francium rubidium hydride FrRb₄H₅ (Immm, no. 71), chlorine incorporated on the hydrogen sublattice (Cl_{H}) (site 1 of 3), site fraction 1/15
functional: HSE06
substitution energy: -3.63 eV

La₄MnOS₆ (P6₃mc, no. 186), fluorine incorporated on the oxygen sublattice (F_{O}), site fraction 1/4
functional: r2SCAN+rVV10
remark: not the ground state
substitution energy: 0.76 eV

ordered W₀.₅Mo₀.₅SSe (Pmn2₁, no. 31), scandium incorporated on the tungsten sublattice (Sc_{W}), site fraction 1/4
functional: PBEsol
remark: doubtful: it includes the strain energy of another functional's geometry
substitution energy: 0.22 eV

MgZn₅S₅Se (P3m1, no. 156), phosphorus incorporated on the selenium sublattice (P_{Se}), site fraction 1/4
functional: r2SCAN+D3(BJ)-ATM
substitution energy: 1.99 eV